Computed values

| Formula | Space group | System | Functional | Remark | Formation enthalpy [eV] |
|---|---|---|---|---|---|
| ZrSSe | P63mc | neutral oxygen in an interstitial position, 24-atom supercell, referenced to the pure elements | r2SCAN+rVV10 | doubtful: it includes the strain energy of another functional's geometry | -1.3 |
| CsAu3S2 (cesium gold sulfide) | P-3m1 | neutral cesium-site vacancy, 36-atom supercell, referenced to the pure elements | DFT (LDA) | doubtful: it includes the strain energy of another functional's geometry | 3.7 |
| Rb2Se5 (rubidium selenide) | C2/m | neutral rubidium-site vacancy, in the selenium-rich limit, using a cell of 28 atoms | OFR2 | - | 0.7 |
| Ba-Rh-Zn compound BaRh2Zn | R3m | neutral hydrogen in an interstitial position, 32-atom supercell, referenced to the pure elements | DFT-PBEsol | - | -0.6 |